Computed values

zeolitic SiO2 (IZA code LAU) under 3 bar at 385 K, Xe/Kr mixture, 20% Xe by the DFT code (rVV10) → selectivity S 13.7
STF-type SiGeO4 at 365 K and 6 bar, 5% Cl2 in N2 by PBE-D4 → selectivity S 175